crystal; space group; system; functional; result
Sr6Sb3O2; I4/mmm; -; HSE06; D(E) averaged from about 0.4 eV below to about 0.4 eV above E_F 0.498 states/eV per atom
monoclinic scandium zinc sulfide (Sc4ZnS2); P21/m, No. 11; P_{S} center, 1/8 substitution; PBEsol; substitution energy E_sub 1.03 eV
monoclinic Al2 Ga1 P2 Sb1; Cm, No. 8; (010) face, d_slab = 8.0 Å; r2SCAN-L; conduction band minimum below the vacuum level 4.08 eV
monoclinic Ca-Au-Zn compound Ca6AuZn5; C2/m, No. 12; In_{Zn} center (next to 8 Ca), 1/15 substitution; HSE12s; D(E) averaged from about 0.4 eV below to about 0.4 eV above E_F 0.523 states/eV per atom